Q: What does r²SCAN molecular dynamics give for the P primary knock-on atom (PKA) in cubic gallium phosphide (F-43m, #216) (4-fold coordinated by Ga, 144 atoms in the cell, 0 K, knock-on direction ≈3° from [-1-1-1] and 3° from an outward bond vector, Ga atom 2.4 Å ahead and 0.1 Å off that line) (remark: not checked against measurements; the pseudopotentials are a few % off in the closest collision; from the kinematics of one head-on collision with a free atom)?
A: The minimum incident Xe ion energy to transfer the threshold displacement energy (any surviving defect) is 22.2 eV and the minimum incident electron energy to transfer the threshold displacement energy (any surviving defect) is 166 keV.

Q: What does TASK on r²SCAN geometries give for R3m-phase InGaZnO₄ doped on the O site at Br/(Br + O) = 2.78 at.% (1.4×10²¹ Br atoms/cm³) (layered crystal, Ga and Zn never sharing a layer, neutral dopant supercell, m site bonded to 1 Ga and 3 Zn, cell not relaxed after doping (undoped r2SCAN lattice), no spin-orbit) (remark: the same calculation in HSE06 missed its lab check)?
A: The Fermi level with the valence band maximum set to zero is 4.035 eV, the optical band gap widening is 1.379 eV, the electron optical mass is 0.471 m_e and the unscreened plasma energy ħω_p is 2.00 eV.

Q: What does LAK on r²SCAN geometries give for AlP (F-43m) with Se replacing 1.56% of the P atoms (3.8×10²⁰ cm⁻³) (regularly spaced neutral dopants, constrained to the pristine r2SCAN cell, no SO coupling) (remark: the same calculation in HSE06 missed its lab check)?
A: The calculated doping-induced change in the separation of the host-like conduction and valence band edges is -0.005 eV.

Task: estimate the HSE06 result for tetragonal (P42/nmc) ZrO2 with Ca on 6.25% of the cation sites and Mo on 6.25% of the cation sites (stress-free, one quasi-random Zr28Ca2Mo2O64 cell) (remark: not checked against measurements; the tetragonal cell is distorted, and is tetragonal only on average).
Answer: calculated energy band gap (counting any defect levels) 3.83 eV

Task: estimate the LAK on r²SCAN geometries result for an O atom (bonded to 2 In and 2 Zn; 2.72 Å from the defect) at interstitial H (charge -1; as H on metal; nearest metals Zn at 1.7 Å, In at 1.9 Å, In at 2.7 Å, In at 3.1 Å and In at 3.2 Å) in amorphous indium-zinc oxide (2:1 In:Zn) (remark: such values missed their lab check; a learned potential made the glass; usually not the lowest form at this charge).
Answer: C_Q(¹⁷O) -2.58 MHz

Q: What does ωB97M-V//ωB97X-D3(BJ) give for the gas-phase dissociation As(NH2)(OtBu)2⁺ → As(OtBu)2⁺ + NH2 (remark: not checked against measurements)?
A: The energy of dissociation at 0 K is 1.31 eV.

Task: estimate the ωB97M-V/C-PCM//B3LYP-D4 result for the reaction HCl + Ga(OH)₂(NHGaF(OH)(H₂O))(H₂O) → Ga(OH)₂(NH₂)(H₂O) + GaFCl(OH)(H₂O) in water (1 molar in pure water, molecules treated as undissociated, explicit solvent omitted) (remark: checked against only a few measurements).
Answer: free energy of reaction ΔGr (T = 25 °C) -57.4 kJ mol⁻¹

Q: What does r2SCAN give for SiGe (F-43m) with V replacing 3.12% of the Ge atoms (7.3×10²⁰ cm⁻³) (long-range-ordered alloy, regularly spaced neutral dopants, constrained to the pristine r2SCAN cell) (remark: not checked against measurements)?
A: The change in the hole Fermi energy due to spin-orbit coupling (measured down from the valence band edge, rigid-band undoped host, same hole count) is 0.055 eV.

Q: What does r²SCAN+rVV10 give for a neutral Sn atom on Ga's site in clean GaAs(111)A-(2×2) surface (surface supercell of 1.66 nm²) (remark: this method missed its lab check)?
A: The surface-layer segregation energy relative to the fifth atomic layer (negative if favorable) is -0.63 eV and the total-energy difference E3 − E5 for segregation from the fifth to the third atomic layer is -0.20 eV.

Q: What does binary-encounter-Bethe (BEB) theory on G0W0 levels//ωB97X-D3(BJ) give for gaseous SiH(NH2)3 (name: triaminosilane) (remark: not checked against measurements)?
A: The electron-impact ionization rate constant (Maxwellian EEDF, Te = 2 eV) is 3.5e-16 m³/s, the electron-impact ionization rate constant (Maxwellian EEDF, Te = 3 eV) is 2.7e-15 m³/s, the electron-impact ionization rate constant (Maxwellian EEDF, Te = 5 eV) is 1.7e-14 m³/s and the electron-impact ionization rate constant (Maxwellian EEDF, Te = 10 eV) is 8.5e-14 m³/s.

Q: What does binary-encounter-Bethe (BEB) theory on Hartree-Fock orbitals with an ωB97M-V threshold give for gaseous AsMe2(NiPr2) (name: (diisopropylamino)dimethylarsine) (remark: not checked against measurements)?
A: The total electron ionization cross section at 50 eV is 26.5 Å², the total electron ionization cross section at 70 eV is 28.0 Å², the total electron ionization cross section at 100 eV is 27.1 Å², the total electron ionization cross section at 200 eV is 21.3 Å², the total electron ionization cross section at 500 eV is 12.4 Å² and the total electron ionization cross section at 1000 eV is 7.45 Å².

Task: estimate the PBEsol on HSE06 geometries result for the S_O-Ta_Hf associate in m-hafnium oxide (charge -1, spin 1, on the O site with 3 Hf at a mean 2.08 Å, about C1 symmetry, nucleus: Hf with 6 O at 2.03 to 2.26 Å and 1 S at 2.53 Å, 3.49 Å from the atom with the most spin).
Answer: net unpaired spin inside the atomic Voronoi polyhedron 0.020 electrons

Q: What does ωB97M-V/SMD//B3LYP-D4 give for aqueous F⁻-induced Si–Si bond cleavage in SiF₃–SiF₃, a cluster model for silicon (with 3 extra explicit water molecules and 1 M etchant, via an associative route) (remark: this method missed its lab check)?
A: The Gibbs energy change ΔG for forming the prereaction complex from the separated reactants at 25 °C is 8.9 kJ mol⁻¹, the relative free energy ΔG of the adduct IM1 at 25 °C (separated reactants taken as zero) is -49.4 kJ mol⁻¹, the relative Gibbs energy of TS2 at 25 °C (forming Si–F bond, 3 H transfers, separated reactants = 0) is -34.0 kJ mol⁻¹, the relative Gibbs energy of the adduct INT2 (25 °C, separated reactants as zero) is -80.6 kJ mol⁻¹, the relative Gibbs energy of transition state 3 (separated reactants = 0), Si–Si bond cleavage, 25 °C is -37.6 kJ mol⁻¹ and the G(Int3) − G(separated reactants) at 25 °C (Int3: bond cleaved, new group on the centre) is -52.3 kJ mol⁻¹.

Task: estimate the r2SCAN result for an O atom (bonded to 1 Ga and 2 Zn; to 1 In, 1 Ga and 2 Zn without the defect; 3.14 Å from the defect) at interstitial H (charge -1; as a hydroxyl; nearest metals Ga at 2.3 Å, Zn at 2.5 Å, In at 2.6 Å, Ga at 3.1 Å and In at 3.1 Å) in amorphous phase of In-Ga-Zn-O with 2:3:1 cation stoichiometry (remark: such values missed their lab check; a learned potential made the glass; metals trap two of the electrons, and in HSE06 such forms are almost never as stable as charge +1; includes a lasting rearrangement of the glass; the sign means little, as η is near 1).
Answer: C_Q(¹⁷O) 3.85 MHz and η (EFG) 0.96

Q: What does r²SCAN with semicore states give for an O atom (bonded to 3 Ga at 1.95 to 2.00 Å) in amorphous In-Ga oxide (In:Ga = 1:5) (defect-free, quenched sample 4) (remark: such values missed their lab check; a learned potential made the glass)?
A: The C_Q(¹⁷O) is 3.96 MHz.

Q: What does RPBE on r²SCAN geometries give for Ti-site Ga in amorphous Ru₅₀Ti₅₀ (site-averaged) (remark: the same calculation in r2SCAN missed its lab check; a learned potential made the glass; only 1 site gave a value; sites were chosen for an easy hop of the host's atom)?
A: The excess activation energy of vacancy-mediated hopping over Ti's own (hop barrier difference less vacancy binding) is -0.15 eV.

Q: What does HSE06 ΔSCF on r²SCAN geometries give for an O atom (of a hydroxyl; neighbours Ga at 2.02 Å (which has 5 O), In at 2.16 Å (5 O), In at 2.27 Å (6 O); H at 0.996 Å; 1.0 Å from the defect) at an O vacancy holding two H (charge +2; as one H on metal and a hydroxyl; the missing O was bonded to 2 In, 1 Ga and 1 Zn; nearest metals Zn at 1.8 Å, Ga at 1.9 Å, In at 2.8 Å, In at 2.8 Å and In at 3.2 Å) in amorphous phase of In-Ga-Zn-O with 3:2:1 cation stoichiometry (remark: a learned potential made the glass; without the cell's charged background, about 0.2 eV higher per unit of positive charge)?
A: The ΔEB(O 1s) with respect to the pristine-film O average is 1.82 eV.

Q: What does PBEsol on HSE06 geometries give for Zr on Y's site next to Zr on Y's site in cubic Y2O3 (Ia-3) (charge -1, spin 1/2, on the Y site with 6 O at a mean 2.28 Å and the Y site with 6 O at a mean 2.28 Å, about C1 symmetry, nucleus: O with 2 Zr at 2.16 to 2.33 Å and 2 Y at 2.27 to 2.30 Å, 2.16 Å from the atom with the most spin)?
A: The isotropic hyperfine interaction with the oxygen-17 nucleus is -5.16 MHz, the uniaxial hyperfine constant b of the oxygen-17 nucleus (A∥ = a + 2b) is -2.86 MHz, the ¹⁷O quadrupole coupling constant is -0.81 MHz and the net unpaired spin inside the atomic Voronoi polyhedron is 0.050 electrons.

Q: What does r2SCAN give for a Ga atom (bonded to 5 O; to 6 O without the defect; 3.84 Å from the defect) at an O vacancy (charge +2; the missing O was bonded to 4 Ga; nearest metals Ga at 2.1 Å, Ga at 2.1 Å, Ga at 2.3 Å, Ga at 2.4 Å and Ga at 3.1 Å) in glassy Ga₂O₃ (remark: not checked against measurements; a learned potential made the glass; without the cell's charged background, about 0.2 eV higher per unit of positive charge; with the core hole its sign may differ)?
A: The initial-state Ga 1s binding energy relative to the average for gallium in the defect-free film is -0.05 eV and the initial-state ΔBE(Ga 1s) vs. the same atom without the defect is 0.27 eV.

Q: What does HSE06 give for Y on Mo's site beside a vacancy of Te in free-standing monolayer 2H-MoTe2 (remark: such sites, shapes and spins missed their lab check)?
A: The distance from Y to the nearest Te atom, charge state q = -2 is 2.93 Å and the net Bader charge of Y in the -2 charge state is 1.67 e.

Q: What does a mean-field microkinetic model on r²SCAN+rVV10//rev-vdW-DF2 (worse than guessing on published processes) give for thermal ALD of NiSi2 on Si-terminated NiSi2(111) from NiCp(NO), then Si3H8 (doses: 10 Pa for 2 s then 100 Pa for 10 s, with 5 s purges) (remark: this model missed its lab check; growth from the precursor alone may be false; the model has no sink for the precursor's carbon, so any that stays limits growth; saturation is unsure, as dense layers rebuild the surface; no growth of NiSi2, with solid SiO2 favoured; that may be false, as this functional puts deposition too far uphill)?
A: The net Ni loading per cycle at T = 400 °C is 0.0055 atoms/nm² and the net Si loading per cycle at T = 400 °C is 0.011 atoms/nm².

Q: What does transition-state theory on r²SCAN+rVV10 give for a single In adatom at an A step (with a square microfacet) of Au(111) (remark: this method missed its lab check on barriers; the prefactor is assumed, and may be tenfold off; only a scale, as the barrier is under 3 kT)?
A: The interlayer mass-transport rate per path, exchange mechanism, downward, at 250 °C is 1.1e+11 s⁻¹ and the interlayer mass-transport rate per path, exchange mechanism, downward, at 400 °C is 1.7e+11 s⁻¹.

Q: What does r2SCAN give for the point defect Au_Hf in ordered Hf₀.₅Zr₀.₅O₂ (Pc, #7) (total magnetic moment 0 μB for q = +1 and 1 μB for q = 0) (remark: this method missed its lab check)?
A: The ε(+/0) − Ev is 0.68 eV and the Ec − ε(+/0) is 3.78 eV.

Task: estimate the PW6B95-D3(BJ)//ωB97X-D3(BJ) result for the gas-phase reaction Hf(MeCp)2(CH3)2 + Si(OH)2(OSiH3)2 → Hf(OSi(OH)(OSiH3)2)(MeCp)2(CH3) + CH4 (second reactant: a molecular model of a geminal silanol; surface modeled: silica) (remark: not checked against measurements).
Answer: enthalpy of activation at 298 K (singlet pathway, from separated reactants) -10.1 kJ mol⁻¹